{"formula": "PtCdIn2", "sg": "Cmcm", "case": "(111) surface", "xc": "r2SCAN", "E_surf [J m-2]": 0.78}
{"formula": "Ta3Te", "sg": "P21/m", "case": "(001) surface", "xc": "r2SCAN", "E_surf [J m-2]": 0.04}
{"formula": "orthorhombic CrRuP (111) surface", "sg": "Pnma, No. 62", "xc": "r2SCAN", "E_surf [J m-2]": 2.15}
{"formula": "Be2GeO4", "sg": "I-42d", "case": "(110) surface", "xc": "r2SCAN", "E_surf [J m-2]": 1.14}
{"formula": "Mn2Cu", "sg": "Fddd", "case": "(311) surface", "xc": "r2SCAN", "E_surf [J m-2]": 1.75}
{"formula": "orthorhombic MnGaSi (210) surface", "sg": "Pnma, No. 62", "case": "no spin", "xc": "r2SCAN", "E_surf [J m-2]": 1.74}
{"formula": "Cs4Sb2IBrCl10", "sg": "Cmmm", "case": "(112) surface", "xc": "r2SCAN", "E_surf [J m-2]": 0.08}
{"formula": "orthorhombic SrMg2O3 (001) surface", "sg": "Immm, No. 71", "xc": "r²SCAN+rVV10", "E_surf [J m-2]": 1.33}
{"formula": "monoclinic Mn2Co4SiAs (110) surface", "sg": "P21/m, No. 11", "xc": "r2SCAN", "E_surf [J m-2]": 1.29}
{"formula": "cubic HfMn3Rh4 (110) surface", "sg": "Im-3m, No. 229", "xc": "r2SCAN", "E_surf [J m-2]": 2.11}
{"formula": "cubic Ta12W12Os5Au3 (321) surface", "sg": "Im-3, No. 204", "xc": "r2SCAN", "E_surf [J m-2]": 3.13}
{"formula": "α-LiAlO2", "sg": "R-3m", "case": "(10-17) surface", "xc": "r2SCAN", "E_surf [J m-2]": 1.25}
{"formula": "rhombohedral Fe6NiIr3 (10-10) surface", "sg": "R3m, No. 160", "xc": "r2SCAN", "E_surf [J m-2]": 2.50}
{"formula": "tetragonal Ti2W8Mn5 (210) surface", "sg": "P42/mnm, No. 136", "xc": "r2SCAN", "E_surf [J m-2]": 2.99}
{"formula": "La2Zr2O7 pyrochlore (111) surface", "xc": "r2SCAN", "E_surf [J m-2]": 1.11}
{"formula": "LaBeGa", "sg": "P-6m2", "case": "(10-11) surface", "xc": "r2SCAN", "E_surf [J m-2]": 1.01}